First-principles data

Calculations on bis(ethylcyclopentadienyl)ruthenium adsorbed on a full inhibitor layer of 1-hexene (bound by BuCHCH2 → C6H11* + ½ H2; 2.7 per nm²) on bare Cu(111) (1.48 nm² cell, gas at 10 Pa) with transition-state theory on rev-vdW-DF2//r2SCAN+rVV10 (remark: not checked against measurements; with estimated vibrations) yield a log10 of the equilibrium fractional coverage by the intact molecule, ignoring reactions (250 °C) of -7.8.

With transition-state theory on rev-vdW-DF2//r2SCAN+rVV10, we obtain for the reaction Ru(tmm)(CO)3 → C7H5O3Ru* + H* (by C-H scission; Ru(tmm)(CO)3 = tricarbonyl(trimethylenemethane)ruthenium) at a full inhibitor layer of aniline (bound by aniline → C6H6N* + ½ H2; 3.0 per nm²), less one molecule per cell, on Rh(111) (clean surface) (A = 0.99 nm², P = 10 Pa) (remark: not checked against measurements; assumes that the H is carried off; its electronic state is in doubt; r2SCAN+rVV10's magnetism here may be an artefact; with estimated vibrations) a log10 of the net rate per site in s⁻¹, ignoring competing reactions (150 °C) of -2.0, a log10 of the net rate per site in s⁻¹, ignoring competing reactions (250 °C) of -2.1 and a log10 of the net rate per site in s⁻¹, ignoring competing reactions (350 °C) of -2.1.

Calculations on the reaction Ru(CO)3(tmm·H)* + H2 → RuH(CO)3(tmm·H)* + H* (with that H on an atom that held the fragment) on disordered RuO2 layer on Ru(0001), with 3.8 OH per nm² (a model of ruthenium's native oxide), carrying the product of O-H* + Ru(tmm)(CO)3 → O-Ru(CO)3(tmm·H)* (1.57 nm² cell, gas at 10 Pa) with transition-state theory on rev-vdW-DF2//r2SCAN+rVV10 (remark: not checked against measurements; its electronic state is in doubt; one patch of a glass that a learned potential made; the product can fall back, so it assumes a further step that takes 1 s; the reference surface relaxed to a lower form; with estimated vibrations) yield a log10 of the net rate per site in s⁻¹, ignoring competing reactions (150 °C) of -17.8, a log10 of the net rate per site in s⁻¹, ignoring competing reactions (250 °C) of -16.5, a log10 of the net rate per site in s⁻¹, ignoring competing reactions (350 °C) of -15.6 and a log10 of the net rate per site in s⁻¹, ignoring competing reactions (450 °C) of -15.0.

With rev-vdW-DF2//r2SCAN+rVV10, we obtain for the reaction Co(CO)3(NO) → O* + C3CoNO3* at a full inhibitor layer of aniline (bound by aniline → C6H6N* + ½ H2; 4.5 per nm²), less one molecule per cell, on bare TiN(100) (1.78 nm² cell) (remark: not checked against measurements) a reaction energy (from the separated reactants to the adsorbed products) of -1.24 eV.

Calculations on bis(ethylcyclopentadienyl)ruthenium adsorbed on Ta(110) (clean surface) (in-plane cell area 1.23 nm²) with r2SCAN+rVV10 (remark: the adsorbed molecule has a nearly broken bond) yield a change in the cell's dipole moment on adsorption (positive if its positive end points outward) of 1.01 e Å, a change in work function on adsorption of -1.50 eV, a zero-point correction to the adsorption energy of -0.20 eV and a harmonic entropy of adsorption (250 °C, 1 bar) of -208 J/(mol K).

Calculations on MoCl5 adsorbed on a full inhibitor layer of butanethiol (bound by BuSH + OH* → C4H9S* + H2O; 3.1 per nm²), less one molecule per cell, on amorphous Ta2O5 with 4.7 OH per nm² (1.27 nm² cell) with rev-vdW-DF2//r2SCAN+rVV10 (remark: not checked against measurements; one patch of a glass that a learned potential made; the slab has a lower form) yield a molecular adsorption energy (negative if bound) of -1.38 eV.

Calculations on the reaction C11H26NSi* → C8H17* + C3H9NSi* at a full inhibitor layer of (dimethylamino)dimethyl(octyl)silane (bound by SiMe2(nOct)(NMe2) → SiC11H26N* + CH3*; 1.3 per nm²) on W(110) (clean surface) (in-plane cell area 1.48 nm²) with optB88-vdW//r2SCAN+rVV10 (remark: r2SCAN+rVV10 missed its lab check on layers' densities and losses; an unconfirmed saddle; the saddle may be that of another motion) yield an activation barrier of 0.63 eV.

With transition-state theory on ωB97M-V//r2SCAN+rVV10, we obtain for the reaction Ru(EtCp)* + H2 → RuH* + EtCpH on amorphous Al2O3 with 7.2 OH per nm², carrying the product of O-H* + Ru(EtCp)(NC4H4) → O-Ru(EtCp)* + pyrrole (1.11 nm² cell, gas at 10 Pa) (remark: not checked against measurements; from a constrained structure, not a true saddle; one patch of a glass that a learned potential made; the precursor's own reaction is doubtful; the reference surface relaxed to a lower form; the slab has a lower form; with estimated vibrations) a log10 of the rate constant of the reaction from the adsorbed state in s⁻¹ (250 °C) of 3.7.

With transition-state theory on rev-vdW-DF2//r2SCAN+rVV10, we obtain for the reaction Ru(tmm)(CO)3 → Ru(tmm)(CO)2* + CO* (Ru(tmm)(CO)3 = tricarbonyl(trimethylenemethane)ruthenium) at a full inhibitor layer of (tert-butyl)(dimethylamino)dimethylsilane (bound by SiMe2(tBu)(NMe2) → SiC8H20N* + ½ H2; 1.9 per nm²) on Ru(0001) (clean surface) (A = 1.57 nm², P = 10 Pa) (remark: not checked against measurements; from a constrained structure, not a true saddle; the inhibitors move aside, over an unknown barrier; the rate leaves out the wait in a deeper state, so may be far too fast; the top may be a constrained point on the way into the layer; with estimated vibrations) a log10 of the rate constant of the reaction from the adsorbed state in s⁻¹ (250 °C) of -4.1.

With transition-state theory on rev-vdW-DF2//r2SCAN+rVV10, we obtain for the reaction MoO2Br* + H2 → MoHOBr(OH)* on O-MoO₂Br*-bearing amorphous TiO₂ surface with 4.1 OH per nm², made by O-H* + MoO₂Br₂ → O-MoO₂Br* + HBr (A = 1.46 nm², P = 10 Pa) (remark: not checked against measurements; one patch of a glass that a learned potential made; the precursor's own reaction is doubtful; the product can fall back, so it assumes a further step that takes 1 s; with estimated vibrations) a log10 of the net rate per site in s⁻¹, ignoring competing reactions (150 °C) of -16.1, a log10 of the net rate per site in s⁻¹, ignoring competing reactions (250 °C) of -13.8, a log10 of the net rate per site in s⁻¹, ignoring competing reactions (350 °C) of -13.5 and a log10 of the net rate per site in s⁻¹, ignoring competing reactions (450 °C) of -13.3.

With transition-state theory on rev-vdW-DF2//r2SCAN+rVV10, we obtain for the reaction F* + Hf(NEtMe)4 → NEtMe* + HfF(NEtMe)3 (Hf(NEtMe)4 = tetrakis(ethylmethylamido)hafnium) on amorphous Si₃N₄ bearing 4.3 fluorine atoms and 4.3 NH groups per square nanometer (A = 1.16 nm², P = 10 Pa) (remark: this method missed its lab check on sticking probabilities; crowded by its periodic images; its edge-sharing tetrahedra may be unusually reactive; one patch of a glass that a learned potential made; the slab has a lower form; with estimated vibrations) a log10 of the net rate per site in s⁻¹, ignoring competing reactions (150 °C) of -5.0, a log10 of the net rate per site in s⁻¹, ignoring competing reactions (250 °C) of -5.1, a log10 of the net rate per site in s⁻¹, ignoring competing reactions (350 °C) of -5.1 and a log10 of the net rate per site in s⁻¹, ignoring competing reactions (450 °C) of -5.1.

Calculations on the reaction MoOCl4 → MoOCl3* + Cl* on hydroxylated monoclinic HfO2(-111), with 2.3 terminal OH and 2.3 bridging OH per nm² (1.31 nm² cell) with optB88-vdW//r2SCAN+rVV10 (remark: not checked against measurements; other bonds change too) yield a reaction energy (from the separated reactants to the adsorbed products) of -2.50 eV.